DFT results

Q: What does CCSD(T) with measured sublimation enthalpies give for the reaction Ru(Me-amd)2(CO)2(g) + 2 BH3(g) → Ru(s) + 2 BH2N(C(CH3)(NCH3))(CH3)(g) + 2 CO(g) + H2(g) (Me-amd: N,N'-dimethylacetamidinate)?
A: The enthalpy of reaction at 298 K is -1.79 eV.

Q: What does ωB97M(2) with measured sublimation enthalpies give for the reaction Mo((CH3)3CN)2Cl2(g) + 4 (CH3)3CNH2(g) → Mo(s) + 6 HCN(g) + 18 CH3(g) + 2 HCl(g) (remark: the same calculation in ωB97M-V missed its lab check)?
A: The enthalpy of reaction at 298 K is 43.41 eV.

Q: What does ωB97M(2) with measured sublimation enthalpies give for the reaction Rh(cod)Cp(g) + 13 O2(g) → Rh(s) + 13 CO2(g) + 17/2 H2(g) (cod: 1,5-cyclooctadiene) (remark: the same calculation in ωB97M-V missed its lab check)?
A: The enthalpy of reaction at 298 K is -53.91 eV.

Task: estimate the ωB97M-V with measured sublimation enthalpies result for the reaction Ir(C2H4)2Cp(g) + 1/4 CH3OH(g) → Ir(s) + CpH(g) + 2 C2H4(g) + 1/4 CO(g) (remark: this method missed its lab check).
Answer: enthalpy of reaction at 298 K 0.32 eV